Formula, Case, Method, Remark, ⁴⁷Ti principal hyperfine coupling constant (smallest in magnitude) [MHz], ⁴⁷Ti principal hyperfine coupling constant (intermediate in magnitude) [MHz], ⁴⁷Ti hyperfine matrix eigenvalue with the largest absolute value [MHz], a_iso^core(⁴⁷Ti) [MHz]
4H-SiC, "titanium–oxygen defect pair (Ti(Si)–O(i)), 4H polytype, charge -1, spin 1/2, on the quasi-cubic site of Si, about Cs symmetry, nucleus: Ti with 1 O at 1.95 Å and 4 C at 2.03 to 2.08 Å, part of the defect and with the most spin", DFT-HSE06, "transition-metal guests' couplings missed their lab check; this charge is never the stable one; sensitive to the k-mesh; much of the isotropic part may be the PAW potential's error; rough, as it's sensitive to the k-mesh; the orbital term is left out, and may be large", -14.9, 15.4, 17.9, 24.4